DFT results

Within HSE06, a Si dangling bond (backed by three Si, a centre of the Pb family) near the interface of SiO2 on Si(001) under 1.5% biaxial compression (0.9 Å into the Si from interface 1, EF at the Si VBM (p-type limit), against H2 molecules) (remark: one site in one model; not checked against measurements) is found to have a formation energy relative to the H-passivated site (q = +1) of 1.24 eV, a formation energy relative to the H-passivated site (q = 0) of 1.15 eV and a formation energy relative to the H-passivated site (q = -1) of 1.87 eV. Within r2SCAN, a silicon dangling bond back-bonded to three nitrogen atoms near the interface of Si3N4 on polar Al0.25Ga0.75N faces (5.1 Å into the amorphous Si3N4 from interface 2, the N face, (000-1), of Al0.25Ga0.75N against Si3N4, Fermi level at the VBM of Al0.25Ga0.75N, against H2 molecules) (remark: one site in one model; not checked against measurements) is found to have a formation energy relative to the H-passivated site (q = +1) of 0.47 eV, a formation energy relative to the H-passivated site (q = 0) of 1.69 eV and a formation energy relative to the H-passivated site (q = -1) of 4.34 eV.